According to r2SCAN+rVV10, the fcc Al(100)/cubic Sc3InN(100) interface has an ideal work of separation (W_sep) of 2.28 J/m2, a minimum distance across the interface d_min of 2.05 Å and a contact potential of 0.99 eV.
At the r2SCAN+rVV10 level, the trigonal Mg4Ta2O9(0001)/rhombohedral Sr3P2O8(0001) interface shows an ideal work of separation (W_sep) of 1.61 J/m2, a minimum distance across the interface d_min of 2.35 Å and an interfacial dipole of 2.02 eV.
According to r2SCAN+rVV10, the perovskite Ti3AlC(100)/cubic ZnSe(110) interface (remark: this method failed a lab check: work of separation) has an ideal work of separation (W_sep) of 1.65 J/m2.
According to r2SCAN+rVV10, the marcasite-type CuSe2(010)/orthorhombic Rb2ZnCl4(010) interface (remark: this method failed a lab check: work of separation) has an ideal work of separation (W_sep) of 0.27 J/m2.